First-principles data

| Compound | Space group | System | Method | εzz (z normal to the (11-20) plane) [%] |
|---|---|---|---|---|
| CoPt3Cu2 | No. 156 | -1.5% biaxial strain in the (11-20) plane | PBEsol | 1.289 |
| GeSi4C4Sn | No. 156 | -1.6% biaxial strain in the (11-20) plane | PBE | 1.370 |
| Zr3PtS8 | No. 166 | -1% biaxial strain in the (11-20) plane | PBE | 0.533 |
| In2GaAlSb4 | P3m1 | -1.2% biaxial strain in the (11-20) plane | PBE | 0.846 |
| beta-quartz silicon(IV) oxide | - | +1.5% biaxial strain in the (11-20) plane | PBE | -1.536 |
| Ga2AlP3 | No. 156 | -1% biaxial strain in the (11-20) plane | PBE | 0.559 |
| GaAlP2 | R3m | -0.75% biaxial strain in the (11-20) plane | PBEsol | 0.469 |
| WReS2Se2 | No. 187 | -1.6% biaxial strain in the (11-20) plane | PBE+D3(BJ) | 0.421 |
| RuCo2Si6 | No. 164 | -1% biaxial strain in the (11-20) plane | PBEsol | 1.117 |
| Cd2ZnSe3 | No. 156 | +0.75% biaxial strain in the (11-20) plane | PBEsol | -0.787 |
| MgCdZn2O4 | No. 156 | +1% biaxial strain in the (11-20) plane | PBEsol | -1.154 |
| Nb5Si3 | P63/mcm | -1% biaxial strain in the (11-20) plane | PBEsol | 0.760 |
| 21R-carborundum | - | +0.5% biaxial strain in the (11-20) plane | LDA | -0.169 |
| Ru3Ir | No. 164 | -1% biaxial strain in the (11-20) plane | r2SCAN | 0.664 |
| HgZnS2 | No. 156 | -1% biaxial strain in the (11-20) plane | PBEsol | 1.122 |
| ScInAl2N4 | No. 156 | -2.25% biaxial strain in the (11-20) plane | PBE | 2.070 |